an O vacancy with added 2 H near the interface of SiO2 on the polar faces of 4H-SiC (in a-SiO$_2$ 0.9 Å from interface 1, the Si-face 4H-SiC(0001)/a-SiO$_2$ interface) was studied in DFT (r2SCAN) (remark: one site in one model; the passivant doesn't stay bonded at the defect; the same calculation in HSE06 missed its lab check), where its thermodynamic transition level ε(+2/0) relative to the 4H-SiC valence band maximum equals 0.66 eV.

Within rev-vdW-DF2, cyclo[CH$_2$CH$_2$CH$_2$CH$_2$CH$_2$CH$_2$CH$_2$CH]* → cyclo[CH$_2$CH$_2$CH$_2$CH$_2$CH$_2$CH$_2$CHCH]* + H* on Al-terminated θ-CuAl$_2$(001) (remark: this method missed its lab check) is found to have an activation energy (E$_a$) relative to the adsorbed reactant state of 1.05 eV.

Within ωB97X-D3(BJ), gaseous Fe(acac)2 (name: bis(acetylacetonato)iron) is found to have a r(Fe-O) (center to ligand) of 1.974 Å, a minimum bond angle θ(O–Fe–O) of 91 deg and a largest ∠O–Fe–O of 120 deg.

Within ωB97X-D3(BJ), the reactant-side complex (gas-phase silylation, TaBr$_5$ + Si$_2$H$_6$ → Ta(SiH$_3$)Br$_4$ + SiH$_3$Br) (spin-zero state) is found to have a d(Ta–Br) for the bond broken by the reaction of 2.47 Å, a Mayer bond order for the tantalum–bromine bond that undergoes cleavage in the reaction of 1.13, a bond length d_Si–Si of the cleaving bond of 2.33 Å, a Mayer BO for the Si-Si bond that undergoes cleavage of 0.93, a r_Ta–Si (bond formed during the reaction) of 3.38 Å and a Ta-Si MBO (bond formed on reaction) of 0.15.

Within BEEF-vdW on rev-vdW-DF2 geometries, an ordered monolayer of the thiol C11H24S (R-SH → RS* + ½ H2, R = undecyl) on bare W(110) (4.72 molecules per nm², 1 per cell) (remark: not checked against measurements) is found to have a monolayer formation energy per molecule from the uncoated substrate and the vapor (negative values favorable) of -2.73 eV and a WF of the uncoated surface of 5.07 eV.

the (50$\bar{5}$2)[1$\bar{2}$10] symmetric tilt grain boundary of hcp Ru was studied in DFT (r2SCAN), where its shortest ruthenium-ruthenium distance equals 2.45 Å.

Within DD-r2SCAN, interstitial Au in alpha-quartz SiO2 (space group P3221) (in its lowest form at each charge) (remark: a doubtful state; not checked against measurements) is found to have a V$_{rel}$ (q = -1, E$_F$ = VBM) of 48.9 Å3, a relaxation volume for q = -1, E$_F$ at the CBM of 28.3 Å3, a strain derivative of the defect formation energy, dE_f/dε, for biaxial tension in the (001) plane, q = -1, E$_F$ at the VBM of -277 meV/%, a strain derivative of the defect formation energy for uniaxial stress along [100] (tensile strain positive), charge state -1, E$_F$ at the VBM, minimum over defect orientations of -130 meV/% and a maximum strain derivative of the defect formation energy over orientations, uniaxial tension along [100], charge state -1, Fermi level at the VBM of -100 meV/%.

Within ωB97M-V//ωB97X-D3(BJ), the gas-phase dissociation AsCl2(OEt)⁻ → AsCl(OEt)⁻ + Cl (remark: not checked against measurements) is found to have a ΔE$_{diss}$(0 K) of 3.39 eV.

gaseous Co(SiCl3)(CO)4 (name: tetracarbonyl(trichlorosilyl)cobalt) was studied in binary-encounter-Bethe (BEB) theory on Hartree-Fock orbitals with an ωB97M-V threshold (remark: not checked against measurements; its ionization threshold is unsure; Hartree-Fock's electronic state may differ from DFT's), where its maximum total electron ionization cross section σ$_{max}$ equals 22.9 Å² and its energy of the electron-impact ionisation cross-section maximum equals 90 eV.

hydrogen interstitial defect in amorphous In-Ga-Zn oxide of metal composition In:Ga:Zn = 1:3:2 (q = 0, H–Zn = 1.77 Å, nearest O at 2.46 Å from H) was studied in DFT (r2SCAN) (remark: a learned potential made the glass), where its q$_{Bader}$(H) equals -0.08 e.

The reaction Ru(tmm)(CO)3 → Ru(tmm)(CO)2* + CO (Ru(tmm)(CO)3 = tricarbonyl(trimethylenemethane)ruthenium) on a-Si$_3$N$_4$ with 4.3 F/nm² and 4.3 NH/nm² (1.16 nm² slab cell, gas phase at 10 Pa) was studied in transition-state theory on ωB97M-V//r2SCAN+rVV10 (remark: not checked against measurements; its edge-sharing tetrahedra may be unusually reactive; one patch of a glass that a learned potential made; the slab has a lower form; with estimated vibrations), where its Arrhenius activation energy for desorption of the gaseous product at 250 °C equals 0.14 eV and its log10[k$_{des}$(product) (s⁻¹)] at 250 °C equals 11.9.

Within r2SCAN+rVV10, the reaction 2 Bi (top layer) → Bi2(g) + a dimer vacancy (desorption of a group V dimer) at the two atoms of one dimer (bare Bi and bare Bi) on clean Ge(001)-2×1 (2.56 nm² cell) is found to have a zero-point energy correction to the reaction energy to the separated products of -0.07 eV.

Within scalar-relativistic ωB97M-V, a neutral Sr atom interacting with a neutral Hg atom in vacuum (lowest state found, referenced to the free atoms) (remark: not checked against measurements) is found to have an interatomic potential at 2.4 Å of 2.461 eV, an interatomic potential at 2.6 Å of 1.338 eV, an interatomic potential at 2.8 Å of 0.694 eV, an interatomic potential at 3 Å of 0.329 eV, an interatomic potential at 3.25 Å of 0.093 eV and an interatomic potential at 3.5 Å of -0.015 eV.

*CHCHCO → *CHCHC + *O over Rh(211) was studied in r2SCAN+rVV10//rev-vdW-DF2 (remark: the same calculation in rev-vdW-DF2 missed its lab check; the slab's lower magnetic state isn't used), where its activation energy (E$_a$) relative to the adsorbed reactant state equals 0.89 eV.

a 6-atom Cu cluster on fluorinated α-Al2O3(0001), with 15.3 bridging F per nm² (unreacted with the surface) was studied in r2SCAN+rVV10 (remark: this method missed its lab check), where its energy of the heaped or upright form less the flat-lying form equals -0.06 eV.

Off-center F_Al in tetragonal Al$_3$Ru$_2$ (space group I4/mmm, No. 139) (Al site with multiplicity 2 and Wyckoff letter a) was studied in DFT (PBEsol) (remark: not checked against measurements), where its ΔE$_f$ relative to the most stable F site (Ru-rich limit set by E$_f$ = 0 for a native defect) equals 2.15 eV, its ΔE$_f$ relative to the most stable F site (Al-rich limit set by E$_f$ = 0 for a native defect) equals 5.51 eV and its E$_f$ − E$_f$,min for F sites at mid-range chemical potentials equals 3.69 eV.

Within r2SCAN+rVV10, the reaction O-H* + Ru(tmm)(CO)3 → O-Ru(CO)3(tmm·H)* (Ru(tmm)(CO)3 = tricarbonyl(trimethylenemethane)ruthenium) at a full inhibitor layer of bis(dimethylamino)dimethylsilane (bound by SiMe2(NMe2)2 + H* → SiC4H12N* + C2H7N; 1.7 per nm²) on a-HfO$_2$ slab with 6.7 surface OH per nm² (1.19 nm² periodic slab model) (remark: not checked against measurements; one patch of a glass that a learned potential made) is found to have an apparent barrier (transition state vs. separated reactants) of 1.48 eV, an activation barrier relative to the adsorbed state of 2.02 eV, a change in transition-state energy due to the inhibitor (inhibited − uninhibited, most favorable site on each) of 1.18 eV and a reaction energy before product desorption, relative to the separated reactants of 0.98 eV.

Within PBE0-D3(BJ)//ωB97X-D3(BJ), the gas-phase EI fragmentation WOCl$_3$ + e⁻ → [WCl$_3$]⁺ + O + 2e⁻ (remark: not checked against measurements; a ground state's spin is unsure) is found to have a thermodynamic threshold energy at 0 K of 15.06 eV.

Within HSE06 ΔSCF on r2SCAN geometries, an In atom (with a share of the trapped electrons; neighbours O at 2.15, 2.20 and 2.22 Å; nearest metal In at 2.85 Å; 2.95 Å from the defect) at interstitial H (charge -1; as a hydroxyl; nearest metals Ga at 2.7 Å, In at 2.8 Å, In at 2.8 Å, Zn at 2.9 Å and In at 2.9 Å) in amorphous form of InGaZnO$_4$ (remark: not checked against measurements; a learned potential made the glass; it may ionize in a larger cell; metals trap two of the electrons, and in HSE06 such forms are almost never as stable as charge +1; without the cell's charged background, about 0.2 eV higher per unit of positive charge) is found to have an E$_B$(In 3d) − ⟨E$_B$(In 3d, defect-free film)⟩ of -0.95 eV.

A fluorine–lithium defect pair ($\mathrm{F_{N}}$–$\mathrm{Li_{Ga}}$) in wurtzite GaN (lowest-energy structure taken separately for each charge) was studied in hybrid DFT (HSE06) (remark: not checked against measurements), where its V$_{rel}$ (q = +1, E$_F$ = VBM) equals 6.1 Å3, its relaxation volume for q = +1, E$_F$ at the CBM equals 12.2 Å3, its strain derivative of the defect formation energy, dE_f/dε, for biaxial tension in the (001) plane, q = +1, E$_F$ at the VBM equals -172 meV/%, its strain derivative of the defect formation energy for uniaxial stress along [100] (tensile strain positive), charge state +1, E$_F$ at the VBM, minimum over defect orientations equals -66 meV/% and its maximum strain derivative of the defect formation energy over orientations, uniaxial tension along [100], charge state +1, Fermi level at the VBM equals -55 meV/%.

Within HSE06-D3//r2SCAN+rVV10, AlCl₃ adsorbed on the hydroxylated bixbyite Y₂O₃ (111) surface (3.1 bridging OH nm⁻²) (intact molecule, surface coverage 0.52 nm^-2) (remark: not checked against measurements; counts from the monomer, though the vapour can be largely dimers) is found to have an adsorption energy E$_{ads}$ (negative = exothermic) of -4.35 eV.

Within PBE0-D3(BJ), the gas-phase reaction Al(nPr)Cl2 → AlHCl2 + propene (remark: not checked against measurements) is found to have a ΔH(298 K) of reaction of 133.7 kJ/mol and an entropy of reaction at 298 K and 1 bar of 155 J/(mol K).

A surface O atom (bonded to H and 2 Ir; donating an H bond to F; 0.4 Å above the adsorbate-free surface's top heavy atom) beside reacted HF (split into F (on Ir) and H (on O)) on Ir(111)-(2×2) with 0.25 ML of O in fcc sites (surface coverage 0.98 nm⁻²) was studied in PBEsol ΔSCF on r2SCAN+rVV10 geometries (remark: its lab check passed, but had no case like this; other products may be lower), where its O 1s XPS peak position on a Fermi-referenced binding-energy scale calibrated with one measured line equals 530.52 eV.

An O atom (bonded to 1 In, 1 Ga and 2 Zn at 1.96 to 2.13 Å) in amorphous In-Ga-Zn oxide (In:Ga:Zn = 4:2:3) (defect-free, quenched sample 6) was studied in DFT (r2SCAN) (remark: such values missed their lab check; a learned potential made the glass), where its ¹⁷O QCC (C_Q) equals 1.89 MHz and its quadrupole asymmetry parameter η equals 0.32.

a 6-atom Ag cluster on Mo(110) (lowest flat-lying form) was studied in r2SCAN+rVV10, where its shortest Ag-Ag distance in the cluster equals 2.84 Å, its shortest distance to a surface Mo atom equals 2.72 Å, its net Bader charge of the cluster equals -1.30 e, its m$_s$ of the cluster (Hirshfeld, net) equals 0.0 μB and its cluster/support interaction energy with the isolated cluster kept at its adsorbed geometry (positive for attraction) equals 11.15 eV.

Within collision-limit rate theory on ωB97M-V//ωB97X-D3(BJ), the gas-phase protolysis AlCl3 + (CH3)3CNH2 → Al((CH3)3CNH)Cl2 + HCl (remark: this method missed its lab check on rates; no saddle was found, and the real rate may be far lower; the pair may be trapped as a complex) is found to have an upper bound on log10(reaction probability per collision) at 100 °C (high-pressure limit) of -8.3, an upper bound on log10(reaction probability per collision) at 200 °C (high-pressure limit) of -6.9, an upper bound on log10(reaction probability per collision) at 300 °C (high-pressure limit) of -5.9 and an upper bound on log10(reaction probability per collision) at 400 °C (high-pressure limit) of -5.2.

Within HSE06+rVV10 on r2SCAN+rVV10 geometries, Ta adatom on a free-standing 1T-PtSe$_2$ monolayer containing a single top-layer Se vacancy (adsorbed state reached from the upper face, periodic substrate layer of 47 atoms) is found to have an E$_{HOMO}$ vs. vacuum level on the side with the atom of -5.79 eV and a LUMO energy relative to the vacuum level on the atom's side of -4.12 eV.

An In atom (bonded to 6 O at 2.09 to 2.52 Å) in amorphous In-Zn-O with In:Zn = 5:1 (quenched sample no. 1, free of defects) was studied in HSE06 on r2SCAN geometries (remark: such values missed their lab check, which had only other elements; a learned potential made the glass), where its ¹¹⁵In C_Q equals 335 MHz.

Within ωB97X-D3(BJ), gaseous GeCl(NMe2)⁻ (doublet, anion of: chloro(dimethylamido)germanium) is found to have a Hirshfeld charge on Ge of -0.17 e, a Hirshfeld charge on Cl of -0.43 e, a net charge on the dimethylamino ligand from Hirshfeld population analysis of -0.40 e, a Hirshfeld spin on Ge of 0.82, a Hirshfeld spin on Cl of 0.06 and a Hirshfeld spin density on the NMe2 ligand of 0.12.

Within B2GP-PLYP-D3(BJ)//ωB97X-D3(BJ), the gas-phase dissociative ionization e⁻ + BBr3(py) → BBr2(py) + Br⁺ + 2 e⁻ (py: pyridine) (remark: not checked against measurements; spin-contaminated) is found to have a thermodynamic threshold energy at 0 K of 14.78 eV.

O-site vacancy in 1:3 In:Zn amorphous oxide (cation atomic ratio) (independent structural model 1 with 153 atoms) was studied in HSE06 (relaxed in HSE06) + transition-state theory with r2SCAN prefactors (remark: a learned potential made the glass; not checked against measurements), where its E$_a$ of defect diffusion in charge state +2, 100–400 °C equals 0.85 eV and its log10 D$_0$ (cm²/s), q = +2, 100–400 °C equals -1.8.

Within r2SCAN+rVV10, wurtzite GaN containing 4.17 at.% gadolinium relative to total cations (zero stress, single Ga$_{46}$Gd$_2$N$_{48}$ SQS, homogeneous polarization switching via the nonpolar h-BN-like phase) (remark: this method missed its lab check; real films switch at far lower fields) is found to have a forward intrinsic coercive field (maximum-slope estimate from the switching path) of 39.1 MV/cm and an E$_c$,int from the path's maximum slope, backward direction of 39.2 MV/cm.